First-principles data

| compound | space group | case | functional | intraband plasma frequency [eV] |
|---|---|---|---|---|
| orthorhombic GaPtGe | Pnma, No. 62 | wavelength: 633, thickness: 10 | PBEsol, from the optical spectrum | 6.21 |
| orthorhombic In2Ca3Sr2N3 | Cmmm, No. 65 | wavelength: 1064, thickness: 10 | r2SCAN+rVV10, from the optical spectrum | 2.41 |